diamond cubic Si (Fd-3m), F(i)–Se(Si) complex, charge 0, spin 1/2, about Cs symmetry, nucleus: Se with 3 Si at 2.41 to 2.42 Å and 1 F at 2.50 Å, part of the defect, 2.42 Å from the atom with the most spin | HSE06 (remark: probably depends on the cell's size; sensitive to the k-mesh; the isotropic part lacks core polarization; in a test radical the isotropic part was over 25% off the all-electron value) | isotropic ⁷⁷Se hyperfine coupling constant 546 MHz | uniaxial hyperfine parameter (A∥ − A_iso)/2 of selenium-77 22.3 MHz
monoclinic HfO2 (P21/c), Se on O's site, charge +3, spin 1/2, on the O site with 3 Hf at a mean 2.08 Å, about C1 symmetry, nucleus: Se with 2 O at 1.93 to 1.98 Å and 3 Hf at 2.55 to 2.83 Å, part of the defect and with the most spin | r2SCAN on HSE06 geometries (remark: this charge is never the stable one; the isotropic part lacks core polarization; in a test radical the isotropic part was over 25% off the all-electron value) | isotropic ⁷⁷Se hyperfine coupling constant 1128 MHz | uniaxial hyperfine parameter (A∥ − A_iso)/2 of selenium-77 257 MHz